Computed values

Formula, Symmetry, System, Theory, Remark, Result
GaAs, "F-43m, No. 216", "Mn_Ga at the Ga core of the vacancy-type Frank partial dislocation, Burgers vector b = 1/3⟨111⟩, dislocation line ∥ ⟨110⟩, stacking fault plane (111), most stable core found, defect spacing along the line 16.0 Å", r²SCAN, "not checked against measurements; includes the potential of a charged line, which depends on the cell", "0/-1 charge-state transition energy at the dislocation core, referenced to the bulk valence band edge 0.25 eV"
cubic BN (F-43m) with Cd on 1.56% of the B sites (1.3×10²¹ cm⁻³), -, "periodic array of neutral dopants, at the undoped r2SCAN lattice, site symmetry -43m", r²SCAN, not checked against measurements, average distance from Cd to its nearest neighbors 1.926 Å; distance of Cd from the ideal lattice position 0.00 Å; net magnetisation per impurity atom 1 μ_B; mean undoped-host bond length at the substitution site 1.563 Å
a single Cu adatom at a B step (with a triangular microfacet) of Re(0001), -, -, transition-state theory on r2SCAN+rVV10, this method missed its lab check on barriers, hopping rate per path for step descent at 25 °C 3.9e+06 s⁻¹; hopping rate per path for step descent at 100 °C 5.4e+07 s⁻¹; hopping rate per path for step descent at 250 °C 1.1e+09 s⁻¹; hopping rate per path for step descent at 400 °C 5.6e+09 s⁻¹
ZrB2, P6/mmm, Bi on B's site, RPBE on r2SCAN geometries, not checked against measurements; may not be converged with the cell's size, solution energy of Bi relative to bulk Bi and bulk B 9.92 eV